Simulation summary

antipolar orthorhombic (Pbca) Hf0.5Zr0.5O2 with Sc on 6.25% of the cation sites and compensating vacancies on 1.56% of the O sites (clamped to the polar phase's (001) plane at -2% biaxial strain, in its own lowest orientation, one quasi-random Hf15Zr15Sc2O63 cell) was studied in r2SCAN+rVV10, where its ECN(Sc) equals 6.3, its mean interatomic distance from Sc to its bonded neighbors equals 2.141 angstrom, its ECN(Hf) equals 6.8, its mean interatomic distance from Hf to its bonded neighbors equals 2.131 angstrom, its ECN(Zr) equals 6.7 and its mean interatomic distance from Zr to its bonded neighbors equals 2.143 angstrom.

Within r2SCAN+rVV10, scandium-doped tetragonal ZrO2 (space group P42/nmc) with Sc on 6.25% of its cation sites and compensating vacancies on 1.56% of its O sites (in-plane lattice fixed to the polar phase's (111) plane at -3% biaxial strain, most stable orientation of this phase, one Zr30Sc2O63 special quasirandom structure) (remark: the tetragonal cell is distorted, and is tetragonal only on average) is found to have an ECN(Sc) of 5.9, a mean interatomic distance from Sc to its bonded neighbors of 2.134 angstrom, an ECN(Zr) of 6.4, a mean interatomic distance from Zr to its bonded neighbors of 2.137 angstrom, an ECN(O) of 3.3 and a mean interatomic distance from O to its bonded neighbors of 2.138 angstrom.